First-principles data

bond-breaking step that turns adsorbed CH$_{3}$C(CH$_{2}$)OH into adsorbed CH$_{3}$C(CH)OH plus hydrogen adatom on Al/Ru-terminated RuAl(110)
functional: r2SCAN+rVV10//rev-vdW-DF2
remark: the same calculation in rev-vdW-DF2 missed its lab check; the slab's lower magnetic state isn't used
activation barrier from the adsorbed reactant: 0.14 eV
energy of the transition state relative to the gas-phase reactant: -1.44 eV

amorphous Ga-Zn oxide (Ga:Zn = 1:5), O atom (of a hydroxyl; neighbours Ga at 1.90 Å (which has 4 O), Zn at 2.19 Å (4 O), Zn at 2.41 Å (4 O); H at 0.991 Å; 0.99 Å from the defect) at interstitial H (charge +1; as a hydroxyl; nearest metals Zn at 2.4 Å, Ga at 2.5 Å, Zn at 2.6 Å, Zn at 2.6 Å and Zn at 2.8 Å), 1 eV broadening, energy scale calibrated to ZnO's measured peak
functional: LAK with a full core hole on r2SCAN geometries
remark: such values missed their lab check; a learned potential made the glass; includes a lasting rearrangement of the glass
onset of the O K-edge absorption (where the cross-section reaches 0.25 Mb): 533.50 eV
centroid of the O K-edge absorption (over 528 to 548 eV): 539.29 eV
peak energy of the O K-edge absorption (1st of 2 peaks): 537.2 eV
peak energy of the O K-edge absorption (2nd of 2 peaks): 546.3 eV

InGaZnO4 (space group P2/m), Al on Ga's site next to interstitial F, with its cations ordered, net spin 1 μB at charge 0 and 0 μB at charge -1
functional: HISS
mass-weighted displacement ΔQ between the charge states (0/-1): 4.47 amu^½ Å
largest displacement of an atom between the charge states (0/-1): 0.40 Å

bare Ge(111)-(2×2) surface with adatoms, reaction Si3H8(g) → Si2H5* + SiH3* (dissociative adsorption; Si2H5 goes to the Ge rest atom and SiH3 to the Ge adatom) at an adatom and the nearest rest atom (bare Ge and bare Ge), 1.66 nm² cell
functional: r2SCAN+rVV10
zero-point correction to the activation barrier (from the adsorbed state): -0.02 eV
zero-point correction to the transition-state energy (relative to the separated reactants): -0.01 eV
zero-point correction to the adsorption energy before reaction: 0.01 eV
zero-point correction to the reaction energy (from the separated reactants to the product): 0.03 eV

BP (F-43m) with 3.12% of the B atoms replaced by Ge (1.3×10²¹ cm⁻³), periodic array of neutral dopants, at the undoped r2SCAN lattice, no spin-orbit coupling
functional: LAK on r2SCAN geometries
remark: the same calculation in HSE06 missed its lab check
optical effective mass (undoped host with as many electrons in rigid bands): 0.416 m_e
unscreened plasma energy (undoped host with as many electrons in rigid bands): 2.11 eV

4H-silicon carbide, vanadium dopant on a silicon site neighboring fluorine at an interstitial site, 4H polytype, charge +1, spin 1/2, on the quasi-cubic site of Si, about C1 symmetry, nucleus: C with 3 Si at 1.87 to 1.88 Å and 1 V at 1.91 Å, 1.91 Å from the atom with the most spin
functional: DFT-HSE06
isotropic ¹³C hyperfine coupling a: -17.2 MHz
axial ¹³C hyperfine coupling b (A∥ = a + 2b): -2.18 MHz
net spin on the atom (in its Voronoi cell): -0.044 electrons
net s spin on the atom (in its PAW sphere): -0.003 electrons
net p spin on the atom (in its PAW sphere): -0.031 electrons

reaction Hf(HN(CH3)2)(N(CH3)2)2(NH2)* → Hf(N(CH3)2)2(NH2)* + HN(CH3)2* on Hf/N-terminated HfN(100)
functional: optB88-vdW//rev-vdW-DF2
remark: the same calculation in rev-vdW-DF2 missed its lab check; the barrier may be far too high, as the top wasn't joined to the reactant; no saddle, as the path falls straight to the products
energy of the proposed path's top above the adsorbed reactant: 0.76 eV

rhombohedral perovskite lanthanum aluminate, calcium dopant on a lanthanum site neighboring the oxygen vacancy, in its lowest form at each charge
functional: DFT-r2SCAN
remark: rough, as the host's stress is far from linear; the pair may not be bound; not checked against measurements
lowest principal value of the elastic dipole (positive if it expands the crystal) (charge -1, Fermi level at the valence band top): -7.7 eV
middle principal value of the elastic dipole (positive if it expands the crystal) (charge -1, Fermi level at the valence band top): -2.7 eV
highest principal value of the elastic dipole (positive if it expands the crystal) (charge -1, Fermi level at the valence band top): -2.4 eV

amorphous In-Zn oxide (In:Zn = 1:2), O atom (neighbours Zn at 1.84 Å (which has 3 O), Zn at 1.89 Å (4 O), In at 2.02 Å (5 O); 3.56 Å from the defect) at an O vacancy (charge 0; the missing O was bonded to 1 In and 3 Zn; nearest metals Zn at 1.7 Å, In at 2.4 Å, Zn at 2.4 Å, Zn at 2.7 Å and Zn at 3.0 Å)
functional: DFT-r2SCAN
remark: such values missed their lab check; a learned potential made the glass
quadrupole coupling C_Q of ¹⁷O: 3.92 MHz
field-gradient asymmetry η: 0.76

migration of Pd atoms through the bulk copper lattice
functional: RPBE
remark: the same calculation in r2SCAN missed its lab check
migration barrier of the pair of substitutional Pd and a vacancy on Cu sites: 0.84 eV

fluorinated bixbyite Y$_{2}$O$_{3}$(111) surface (3.1 bridging F/nm²), Cl atom (bonded to 2 Y of the surface) of reacted SiMe3Cl (split into C3H9Si (on O) and Cl (on Y)), coverage 0.52 per nm²
functional: r2SCAN+rVV10
remark: other products may be lower
shortest bond length Cl-Y (to the surface): 2.71 Å
longest bond length Cl-Y (to the surface): 2.90 Å
height above the adsorbate-free surface's top heavy atom: 0.8 Å

excess oxygen atom in a-Cu$_{50}$Ta$_{50}$, in one cell, at the highest saddle of the easiest endless path, with nearby atoms Ta 1.98, Cu 2.02, Ta 2.06, Ta 2.18, Ta 2.46 Å away, without zero-point energy
functional: PBEsol on rescaled r2SCAN geometries
remark: not checked against measurements; for H in metallic glasses such barriers are mostly above the measured ones; a learned potential made the glass
activation energy of permeation (per atom, from triplet O2 gas): -2.02 eV

isolated Ni adatom on strained Pt(111) (in-plane ε$_{xx}$ = ε$_{yy}$ = −3%)
functional: transition-state theory on PBEsol with r2SCAN+rVV10's prefactor
remark: not checked against measurements
rate per path of hopping in the easiest direction (25 °C): 7e+08 s⁻¹
rate per path of hopping in the easiest direction (100 °C): 3.8e+09 s⁻¹
rate per path of hopping in the easiest direction (250 °C): 2.6e+10 s⁻¹
rate per path of hopping in the easiest direction (400 °C): 7.5e+10 s⁻¹

baddeleyite (zirconia), selenium dopant on an oxygen site, charge +1, spin 1/2, on the O site with 3 Zr at a mean 2.09 Å, about C1 symmetry, nucleus: Zr with 6 O at 2.03 to 2.25 Å and 1 Se at 2.95 Å, 2.95 Å from the atom with the most spin
functional: PBEsol on HSE06 geometries
remark: this charge is never the stable one
quadrupole coupling eQVzz/h of ⁹¹Zr: -45.2 MHz
net spin on the atom (in its Voronoi cell): 0.029 electrons

ferroelectric orthorhombic hafnium oxide, magnesium dopant on a hafnium site neighboring a silicon dopant on a hafnium site, charge -1, spin 1/2, about C1 symmetry, nucleus: Hf with 7 O at 2.09 to 2.22 Å, 3.58 Å from the atom with the most spin
functional: PBEsol on HSE06 geometries
remark: this charge is never the stable one; the electron may be partly the host's own; the isotropic part lacks core polarization
isotropic ¹⁷⁷Hf hyperfine coupling a: -8.75 MHz
axial ¹⁷⁷Hf hyperfine coupling b (A∥ = a + 2b): 0.23 MHz

lone hafnium adatom on suspended monolayer 1H-WSe$_{2}$ with one oxygen dopant replacing an Se atom of the upper face
functional: rev-vdW-DF2 on r2SCAN+rVV10 geometries
remark: not checked against measurements; the top is a crossing of two electronic states; a trap on the path costs more to leave; from below, a trap on the path costs more to leave; the highest hop lies on one face, not in the crossing
barrier to pass through the sheet from where it lands (from above): 2.21 eV
barrier to pass through the sheet from where it lands (from below): 0.20 eV